Calculated properties

PBEsol ΔSCF on r²SCAN+rVV10 geometries run on bare, unpassivated (1̄11) surface of the monoclinic polymorph of ZrO₂, N atom (in C9H24HfN3; bonded to 2 C and Hf, and to Zr of the surface; one of 2 alike) of the adsorbed product of the step Hf(NEtMe)4 → Hf(NEtMe)3* + NEtMe*, adsorbate coverage of 0.75 per nm² (remark: its lab check passed, but had no case like this; the product may have lower forms) finished: N 1s binding energy (referenced to the vacuum level of the adsorbate-free surface, calibrated to one measured line) = 403.11 eV
RPBE on rescaled rev-vdW-DF2 geometries run on subsurface interstitial O under the Si-terminated tetragonal MoSi2(112) surface, the most weakly bound atom of an adsorbed layer of 4.8 O atoms/nm² (4 per cell), with the others left on the surface, most stable site up to 2.15 Å deep (remark: the same calculation in rev-vdW-DF2 missed its lab check on pure metals) finished: energy relative to adsorbed O = 2.40 eV
optB88-vdW//rev-vdW-DF2 run on atomic F adsorbed on Cu(111) (remark: the same calculation in rev-vdW-DF2 missed its lab check) finished: adsorbate binding energy (negative = attractive) = -4.05 eV, formation energy w.r.t. HF(g) + H₂(g) = -0.25 eV
PBE0-D3(BJ)/SMD//B3LYP-D4 run on reaction of the HF₂⁻ anion with SiH₂(OH)–Ge(GeH₃)₃ (model compound for SiGe) that cleaves the Si–Ge linkage in water, 3 additional explicit H₂O, etchant at 1 mol L⁻¹, associative reaction path (remark: this method missed its lab check; in ωB97M-V/SMD it lies below a neighboring minimum, so is no barrier from that side; the vibrations don't confirm a saddle) finished: ΔG_TS2 relative to the free reactants (Si-Ge breaking, T = 25 °C) = 36.7 kJ/mol
HSE06 on r²SCAN geometries run on amorphous oxide of In and Zn in the atomic ratio 1:2, H atom (neighbours Zn at 1.68 Å (which has 4 O), In at 2.39 Å (5 O); nearest O at 2.44 and 2.60 Å) with the most spin in its sphere at interstitial H (charge 0; as H on metal; nearest metals Zn at 1.7 Å, In at 2.4 Å, Zn at 2.8 Å, In at 2.9 Å and Zn at 3.1 Å) (remark: a learned potential made the glass; the structure isn't a minimum in HSE06; this form is never the stable one in HSE06) finished: s-projected atomic spin population (PAW sphere) = 0.224 electrons
hybrid DFT (HSE06) run on molybdenum atom replacing zirconium in a free-standing 1T-ZrSe₂ monolayer (remark: the defect holds the carrier little better than the perfect sheet does; such values missed their lab check) finished: trap level E_t − E_v (2+/+) = -0.43 eV, trap depth E_c − E_t (2+/+) = 1.63 eV, (+2/+1) charge transition level relative to the vacuum level = -6.61 eV
DFT (r2SCAN) run on monoclinic ordered In₀.₁₂₅Al₀.₈₇₅N (space group Cm), As dopant on a N site, chemically ordered alloy, 2a site, 4 Al neighbors, mean bond length 1.94 Å finished: nearest-neighbor As-N distance (charge state +6) = 1.85 Å, off-center distance of the As dopant, charge state +6 = 1.42 Å, nearest-neighbor As-Al distance (charge state +1) = 2.30 Å, off-center distance of the As dopant, charge state +1 = 0.07 Å, nearest-neighbor As-Al distance (charge state 0) = 2.27 Å, off-center distance of the As dopant, charge state 0 = 0.09 Å
DFT (r2SCAN) run on Pnma Rh2Si(010) with a flat, clean surface, surface area per cell: 80 Å² finished: change in the topmost interlayer distance, relative to its unrelaxed value = -1.8 %
PBEsol on rescaled r²SCAN geometries run on MoP (space group P-6m2), free-standing 1.11 nm thick (0001) film, 7 atomic layers, both faces Mo-terminated, with 5.5 F atoms/nm² adsorbed in an ordered layer on the top face (remark: not checked against measurements) finished: adsorption energy per F atom relative to ½ F₂ (negative = bound, no ZPE) = -4.10 eV
PBEsol ΔSCF on r²SCAN+rVV10 geometries run on Si(100)-(2×1), with one H on each dimer atom, O atom (in C3H9HfO3; bonded to C and Hf; one of 3 alike) of the adsorbed product of the step Si-H* + Hf(OMe)4 → Si-Hf(OMe)3* + MeOH, coverage 0.85 per nm² (remark: its lab check passed, but had no case like this; the product may have lower forms) finished: O 1s binding energy (referenced to the vacuum level of the adsorbate-free surface, calibrated to one measured line) = 536.79 eV
r²SCAN+rVV10 run on freestanding (110)-oriented HfO₂ thin film 8 cation layers thick, cut from the ferroelectric orthorhombic Pca2_1 phase, polar axis: c, adsorbed H₂O: 4 per face, cell area: 36 Å² (remark: not checked against measurements) finished: mean surface M–(μ_3-OH) distance = 2.25 Å, average Bader charge on surface OH groups coordinated to 3 metal atoms = -0.69 e, Bader charge averaged over surface H₂O species that bind no cation = 0.00 e, mean d(M–H₂O) for surface H₂O bonded to 1 cation = 2.23 Å, avg. H₂O Bader charge (at the surface, bound to 1 cation) = -0.01 e
B2GP-PLYP-D3(BJ)//ωB97X-D3(BJ) run on gas-phase electron-impact dissociative ionization e + MnI(CO)₂ → Mn(CO)₂⁺ + I + 2e (remark: not checked against measurements; spin-contaminated) finished: thermochemical onset at 0 K = 9.22 eV
RPBE + defect scattering theory run on AuAl (space group P21/m), Al vacancy, the 2e Al site whose nearest neighbor is Au at 2.61 Å, cell with β = 92° (remark: not checked against measurements) finished: orientationally averaged specific residual resistivity (dilute limit) = 12.2 μΩ cm per at.%
optB88-vdW//rev-vdW-DF2 run on surface dissociation step N₂H₄(ad) → 2 NH₂(ad) on iridium(111) (remark: the same calculation in rev-vdW-DF2 missed its lab check) finished: E_TS − E_IS, with the adsorbed reactant as initial state = 0.18 eV, E_TS relative to the gas-phase reactant = -1.46 eV
r²SCAN ΔSCF on r²SCAN+rVV10 geometries run on amorphous Al₂O₃ with 7.2 OH groups/nm², surface Al atom (bonded to 5 O; 3.2 Å below the surface's top heavy atom; one of 3 alike) (remark: one small patch, and a learned potential made the glass; the surface is metastable, as it has a lower form) finished: E_B(Al 2p3/2) − E_B(substrate Al 2p3/2) = 0.64 eV, initial-state Al 2p3/2 chemical shift referenced to the substrate signal = 0.46 eV, ΔBE_final(Al 2p3/2) vs. substrate peak = 0.18 eV
r²SCAN+rVV10 run on PH₃/fluorinated w-ZnO(101̄0) (11.9 F nm⁻²), adsorbed without dissociation, 0.75/nm² (remark: not checked against measurements; the surface is metastable, as it has a lower form; a bond of the surface opens) finished: electronic adsorption energy ΔE_ads, exothermic negative = -0.83 eV